According to r2SCAN, Sr2PdZn in R3m has a crystal density of 4.316 g/cm3, a mean NN distance of 2.907 Å, a lattice parameter a of 4.416 Å, a lattice parameter c of 23.71 Å and a mean distance between the palladium site and the 3 closest atoms of 2.550 Å.
According to r2SCAN, ordered Mg0.2Hg0.2Zn0.6Se in R3m has a crystal density of 5.484 g/cm3, a mean NN distance of 2.485 Å, a lattice parameter a of 4.106 Å, a lattice parameter c of 50.75 Å and a mean distance between the selenium site and the 4 closest atoms of 2.525 Å.
At the HSE06 level, ordered Pb2ZnS1.5Se1.5 in C2/m shows a crystal density of 6.709 g/cm3, a mean NN distance of 2.601 Å, a lattice parameter a of 17.86 Å, a b lattice parameter of 4.168 Å, a lattice parameter c of 9.219 Å and a conventional unit-cell parameter β of 111.2 °.
According to PBEsol, VMoSi2 in Pmm2 has a crystal density of 6.178 g/cm3, a mean NN distance of 2.510 Å, a lattice parameter a of 3.018 Å, a b lattice parameter of 3.775 Å, a lattice parameter c of 4.791 Å and a mean distance between the vanadium site and the 12 closest atoms of 2.698 Å.